{"compound": "Ni(Me-amd)2 adsorbed on Al/Ni-terminated NiAl(110) precovered with 1.8 CH3CH(CH2)CH3 per nm²", "system": "1.64 nm² cell, Me-amd: N,N'-dimethylacetamidinate", "method": "rev-vdW-DF2", "shortest bond from adsorbate Ni to surface Al [Å]": 2.33, "shortest bond from adsorbate Ni to surface Ni [Å]": 2.35, "shortest bond from adsorbate N to surface Al [Å]": 1.95, "longest C-N bond length within the adsorbate [Å]": 1.48, "C-C bond length within the adsorbate [Å]": 1.51, "longest Ni-N bond length within the adsorbate [Å]": 2.23}